[r²SCAN molecular dynamics] C (Fd-3m), recoiling C atom, bonded to 4 C, 184-atom cell at 0 K, kicked along [-1 -0.52 -0.09], 43° from pointing at a bonded neighbour, on a line that passes 0.8 Å from the C atom 2.4 Å ahead, one trajectory after a recoil of 39.1 eV: distance of the struck atom from its site (at 2.25 fs) = 0.55 Å, distance of the struck atom from its site (at 3.17 fs) = 0.75 Å, distance of the struck atom from its site (at 5.17 fs) = 1.15 Å, distance of the struck atom from its site (at 7.45 fs) = 1.55 Å, distance of the struck atom from its site (at 10.75 fs) = 1.99 Å, distance of the struck atom from its site (at 15.98 fs) = 2.22 Å
[PBEsol ΔSCF on r²SCAN+rVV10 geometries] pristine RuAl (110) facet, C atom (bonded to H, C and N, and to Ru of the surface; one of 2 alike) of intact adsorbed pyrrole, adsorption density 1.00 nm⁻² (remark: its lab check passed, but had no case like this): core-level C 1s binding energy (from the Fermi level, calibrated to one measured line) = 285.04 eV
[DFT (r2SCAN)] amorphous phase of In-Ga-Zn-O with 3:1:2 cation stoichiometry, O atom (bonded to 3 In and 1 Zn; to 3 In and 1 Ga without the defect; 1.74 Å from the defect) at an O vacancy (charge +2; the missing O was bonded to 3 In and 1 Zn; nearest metals Zn at 1.9 Å, In at 1.9 Å, In at 2.6 Å, In at 2.9 Å and In at 3.0 Å) (remark: not checked against measurements; a learned potential made the glass; without the cell's charged background, about 0.2 eV higher per unit of positive charge; with the core hole its sign may differ): initial-state O 1s binding-energy shift (relative to its element's mean in the defect-free film) = 0.12 eV, initial-state O 1s binding-energy shift (relative to the same atom without the defect) = -0.68 eV
[spin-polarized r²SCAN+rVV10 on geometries relaxed without spin] (001)-oriented polar orthorhombic ZrO₂ (space group Pca2_1) between short-circuited (111)-oriented palladium electrodes, tFE = 8 cation layers, Pd (fcc) strained to the FE, abrupt interfaces, single domain, P referenced to Fm-3m fluorite (remark: the same calculation in HSE06 missed its lab check; the electrode is strained by up to 5.9%): electron barrier (interface that the polarization points away from) = 2.29 eV, electron barrier (interface that the polarization points toward) = 2.60 eV, hole barrier (interface that the polarization points away from) = 2.11 eV, hole barrier (interface that the polarization points toward) = 1.80 eV